First-principles data

r²SCAN predicts that V2Pd (P4/nmm) (at 2 GPa) has a lowest optical phonon at the zone centre (negative if imaginary) of 86.25 cm⁻¹.

HSE gives Ag4SrPbO4 (C2) a calculated band gap of 2.78 eV.

r²SCAN gives AgZn<sub>2</sub>BO<sub>4</sub> (I-42m) a formation energy of -1.63 eV/atom.

MACE-MPA-0 (machine-learned potential) gives VWRhAg (Pmmm) (remark: doubtful: it relaxed to a cell whose proportions differ from the given one's by over 8%) a bulk modulus of 204 GPa.

r2SCAN+rVV10 predicts that Ag4Cu4BiSb3 (P-43m) (remark: doubtful: it includes the strain energy of another functional's geometry) has a formation energy of 0.08 eV/atom.

r2SCAN+D4+SOC gives CsRbCd2P2 (P4mm) (-1.6% biaxial strain in the (001) plane) a volume of 28.0 Å³/atom.

r²SCAN predicts that LaPt<sub>5</sub>P (P4/mmm) has a calculated band gap of 0.00 eV.

PET-OMat-S (machine-learned potential) predicts that NiPd<sub>3</sub>Si<sub>8</sub> (Pm-3m) has a transverse speed of sound in a polycrystal of 1.441 km/s and an elastic Debye temperature of 195.9 K.

optB88-vdW gives Ca<sub>3</sub>La<sub>3</sub>Rh<sub>3</sub>PdPt<sub>2</sub> (C2) (remark: doubtful: it includes the strain energy of another functional's geometry) a formation energy of -0.87 eV/atom.

HISS predicts that ordered HgIn<sub>0.5</sub>Al<sub>0.5</sub>Cl<sub>2</sub> (Cm) has a calculated band gap of 1.10 eV.

SCAN0 predicts that cinnabar (HgS) (P3<sub>2</sub>21) ((11-20) biaxial strain, ε = -0.8%) has a calculated smallest direct gap of 3.151 eV. In experiments on unstrained HgS (P3121), the band gap is 2.1 eV (red form).

MACE-MPA-0 (machine-learned potential) predicts that Sc<sub>4</sub>O (Pm-3m) (remark: without LO-TO splitting) has a highest zone-center phonon frequency of 302 cm-1.